formula; space group; theory; remark; result
CsKMg2Sb2; P4mm; PBEsol; doubtful; "average electronic part of the relative permittivity 7.888; mean long-wavelength refractive index 2.809"
Rb2TeBr4I2; I4/m; PET-OMat-S (machine-learned potential); without LO-TO splitting; highest phonon wavenumber at q = 0 (without LO–TO splitting) 175 cm⁻¹
Mg2ScPb; P4/mmm; PBEsol; -; θD from the mean sound velocity 306.4 K
CdZr2N; R-3m; r2SCAN; -; formation enthalpy -1.08 eV/atom
Mo2CuC; P6_3/mmc; SevenNet-l3i5 (machine-learned potential); -; bulk modulus K 193 GPa
V2WNb2; R-3m; SevenNet-l3i5 (machine-learned potential); without LO-TO splitting; highest phonon wavenumber at q = 0 (without LO–TO splitting) 223 cm⁻¹
NbAl5; P6_322; PET-MAD-S 1.6 (machine-learned potential); -; bulk modulus K 108 GPa
TiNbMoAl; P4mm; HSE06; -; cell volume per atom 16.3 Å³/atom